## NaBiSeTe in #160
r2SCAN meta-GGA results
volume: 30 Å³/atom

## magnesium gallium selenide in #82
DFT (PBEsol) results
volume: 25 Å³/atom

## SrAg2Cu in #160
r2SCAN+SOC results
volume: 23 Å³/atom

## InGaSeS in #6
DFT (PBEsol) results
volume: 28 Å³/atom